CsH2PO4 (Fdd2) by DD-r²SCANH with spin-orbit coupling -> calculated bandgap 9.7 eV